Simulation summary

[HSE06 on r2SCAN geometries] amorphous InZnO_x (In/Zn = 2/1), O atom (bonded to 1 In and 3 Zn at 1.95 to 2.19 Å), pristine, quenched model 4 (remark: such values missed their lab check; a learned potential made the glass): quadrupole coupling C_Q of ¹⁷O = 3.40 MHz